Calculated properties

Task: estimate the PBEsol+U result for α-FeSO4.
Answer: net magnetization 0.67 μB/atom

Q: What does PBE+D3(BJ) give for a two-dimensional crystal of GaSe (two layers, turned 180°, Se over a hollow)?
A: The ionization potential (IP) is 5.45 eV.

Task: estimate the r2SCAN+rVV10 result for a two-dimensional crystal of MoSe2 (remark: doubtful: it includes the strain energy of another functional's geometry).
Answer: formation energy per atom -0.68 eV atom⁻¹

Task: estimate the PBEsol+D3 result for Cs2CdPbBr6 (P4/mmm) (1 + 1 superlattice).
Answer: formation energy per atom -1.75 eV atom⁻¹

Task: estimate the PBE+D3(BJ) result for NaInI4 (P3m1, No. 156).
Answer: unit cell dimension a 4.329 Å, c 12.81 Å, crystallographic density Dx 5.155 g cm⁻³, mean nearest-neighbour distance 3.091 Å and average distance from Na to its 6 nearest neighbors 3.122 Å

Task: estimate the PBEsol result for Ba2F2BrCl (P21/m) (2 + 2 superlattice).
Answer: cell volume per atom 23.5 Å³ per atom

Task: estimate the PBEsol+D3(BJ) result for a two-dimensional crystal of ordered InSe0.5S0.5.
Answer: calculated smallest direct gap 1.927 eV

Q: What does LDA give for BaSrPt2As2 (P-6m2, No. 187) (4 + 4 superlattice) (remark: doubtful: differences from other cells or methods may come from unequal k-meshes, smearings or other settings)?
A: The density of states within about 0.4 eV of the Fermi energy is 0.564 states/eV per atom.

Task: estimate the PBE+D3(BJ) result for a two-dimensional crystal of InGaSTe (two layers, turned 180°, S over Te).
Answer: unit cell dimension a 3.983 Å, mean nearest-neighbour distance 2.599 Å, vertical distance between the top and bottom atoms 13.98 Å and vertical separation of the two layer centers 8.905 Å

Task: estimate the PBEsol result for Zr2Ti2NbWN6 (P3m1) (1 + 1 superlattice).
Answer: cell volume per atom 10.4 Å³ per atom

Q: What does PBE give for TaAgS2 (P6_3mc, No. 186)?
A: The crystallographic density Dx is 7.991 g cm⁻³, the mean nearest-neighbour distance is 2.469 Å, the unit cell dimension a is 3.349 Å, the c is 15.10 Å and the average distance from Ag to its 4 nearest neighbors is 2.684 Å.

Q: What does LDA give for a two-dimensional crystal of WS2?
A: The EA is 3.95 eV.

Q: What does r2SCAN+rVV10 give for PbSnSSe (P4/mmm, No. 123) (remark: doubtful: it includes the strain energy of another functional's geometry)?
A: The formation energy per atom is -0.56 eV atom⁻¹.

Task: estimate the PET-OMAD-S (machine-learned potential) result for Ti2W2CN (Imm2, No. 44).
Answer: incompressibility 220 GPa

Q: What does PBEsol give for K4BrClI2 (Cm) (1 + 1 superlattice) (remark: doubtful: it includes the strain energy of another functional's geometry)?
A: The formation energy per atom is -1.75 eV atom⁻¹.

Task: estimate the PBEsol result for ordered Sn0.5Si0.5O2 (P-42_1m, No. 113).
Answer: formation energy per atom -2.19 eV atom⁻¹

Q: What does LDA give for KTlPb2I6 (C2/m, No. 12) (2 + 2 superlattice)?
A: The cell volume per atom is 38.3 Å³ per atom.

Task: estimate the PW91 result for In2AlGaP4 (Pm, No. 6) (1 + 1 superlattice).
Answer: calculated band gap 0.93 eV
When Al0.25Ga0.25In0.5P (alloy, F-43m) is measured, the band gap is 2.25 eV (disordered alloy, at direct-indirect crossover composition).

Task: estimate the LDA result for a sheet of GeSSe (two layers, turned 180°, S over Ge) (remark: doubtful).
Answer: vacuum work function 5.66 eV

Q: What does LDA give for La2Pt4AlGeSi2 (P4mm, No. 99) (1 + 1 superlattice)?
A: The density of states within about 0.4 eV of the Fermi energy is 0.528 states/eV per atom.

Q: What does PBEsol give for PdNiGe2 (Pmc2_1, No. 26)?
A: The density of states within about 0.4 eV of the Fermi energy is 0.286 states/eV per atom.

Task: estimate the PBE result for ordered HgS0.75Se0.25 (Amm2, No. 38).
Answer: crystallographic density Dx 7.259 g cm⁻³, mean nearest-neighbour distance 2.611 Å, unit cell dimension a 4.288 Å, b-axis length 8.588 Å and average distance from Hg to its 4 nearest neighbors 2.629 Å

Q: What does rev-vdW-DF2 give for a two-dimensional crystal of PbBr2 (two layers, parallel, Br over a deeper Br)?
A: The ionization potential (IP) is 7.07 eV.

Task: estimate the PBE result for Mg2RbAgF6 (P4/mmm, No. 123) (1 + 1 superlattice).
Answer: incompressibility 72 GPa

Task: estimate the HSE06 result for a two-dimensional crystal of Sb2Se2Te (two layers, turned 180°, Se over Sb).
Answer: calculated smallest direct gap 0.659 eV

Q: What does rev-vdW-DF2 give for a two-dimensional crystal of WSeTe (two layers, turned 180°, Te over Se) (remark: doubtful)?
A: The EA is 4.69 eV.

Q: What does PBEsol give for In2Al2AsSb3 (Pmm2, No. 25) (remark: doubtful: it includes the strain energy of another functional's geometry)?
A: The formation energy per atom is -0.13 eV atom⁻¹.

Q: What does PBE give for CoCuP4 (P-1)?
A: The density of states within about 0.4 eV of the Fermi energy is 0.221 states/eV per atom.

Q: What does rSCAN give for CoIr (R-3m, No. 166) (1 + 1 superlattice) (remark: not the ground state)?
A: The density of states within about 0.4 eV of the Fermi energy is 1.103 states/eV per atom, the spin polarization near the Fermi level is -43.88 % and the maximum spin magnetic moment on a single atom is 2.078 μB.

Q: What does PBE give for SnPbSTe (Pm) (1 + 1 superlattice)?
A: The average Pb nearest-neighbor distance is 2.800 Å and the average Sn nearest-neighbor distance is 2.750 Å.

Q: What does PBE give for Sr2SeS (P4/mmm) (1 + 1 superlattice)?
A: The crystallographic density Dx is 4.017 g cm⁻³, the mean nearest-neighbour distance is 3.093 Å, the unit cell dimension a is 4.374 Å, the c is 6.186 Å, the average distance from Se to its 6 nearest neighbors is 3.093 Å and the average distance from S to its 6 nearest neighbors is 3.093 Å.

Q: What does LDA give for a two-dimensional crystal of SbNbC2 (remark: doubtful)?
A: The EA is 5.32 eV.